DFT results

* Cd7HgSe8 (space group P3m1): r²SCAN formation energy -0.69 eV/atom
* Pb2HfTiO6 (space group P4mm): r²SCAN formation energy -2.65 eV/atom
* CGePb2 (space group P-4m2): GGA-PBEsol formation energy 1.03 eV/atom
* GaY2N3 (space group P3m1): MACE-MPA-0 (machine-learned potential) formation energy -1.11 eV/atom
* Ag2AuIn (space group Fm-3m): SCAN (remark: doubtful: it includes the strain energy of another functional's geometry) formation energy -0.06 eV/atom
* B3Ru2 (space group P63/mmc): GGA-PBE formation energy -0.32 eV/atom
* NbSiC2 (space group P3m1): AM05 formation energy 0.05 eV/atom
* VAlO3 (space group Pnma): r²SCAN (remark: doubtful: it includes the strain energy of another functional's geometry) formation energy -2.93 eV/atom
* AlInO6Sc2 (space group R3): MACE-MPA-0 (machine-learned potential) formation energy -3.02 eV/atom
* HfRu4Si4Ta (space group P4/mmm): PET-OMat-S (machine-learned potential) formation energy -0.53 eV/atom
* PPtSiZr (space group P4/nmm): optB88-vdW (remark: doubtful: it includes the strain energy of another functional's geometry) formation energy -0.64 eV/atom
* IrO4Pt (space group P-3m1): GGA-PBEsol (remark: doubtful: it includes the strain energy of another functional's geometry) formation energy -0.58 eV/atom
* Cd4KP3 (space group R-3m): GGA-PBEsol formation energy -0.18 eV/atom
* O5TiW (space group I4mm): DFT-LDA (remark: doubtful: it includes the strain energy of another functional's geometry) formation energy -2.65 eV/atom
* Mo4Se3Te5 (space group P3m1): rev-vdW-DF2 formation energy -0.39 eV/atom
* FeMn2Pd (space group P4/mmm): TPSS (remark: doubtful: it includes the strain energy of another functional's geometry) formation energy 0.01 eV/atom
* AlCo2InO5 (space group P63/mmc): PBE+U formation energy -2.08 eV/atom
* NbO6RuSr2 (space group P4/mmm): SevenNet-0 (machine-learned potential) formation energy -2.36 eV/atom
* Re2S7SeTa2 (space group P3m1): GGA-PBE (remark: doubtful: it includes the strain energy of another functional's geometry) formation energy -0.67 eV/atom
* Sn2SiGeO8 (space group Pm): DFT-LDA (remark: doubtful: it includes the strain energy of another functional's geometry) formation energy -2.23 eV/atom
* Al6NbTi2 (space group C222): PET-OMat-S (machine-learned potential) formation energy -0.16 eV/atom
* Al4IrNiRh2 (space group Pmm2): GGA-PBE (remark: doubtful: it includes the strain energy of another functional's geometry) formation energy -0.89 eV/atom
* GaN5Sc4 (space group R-3m): DFT-LDA (remark: doubtful: it includes the strain energy of another functional's geometry) formation energy -1.91 eV/atom
* GeHfO8Sn2 (space group Cmm2): r²SCAN (remark: doubtful: it includes the strain energy of another functional's geometry) formation energy -2.34 eV/atom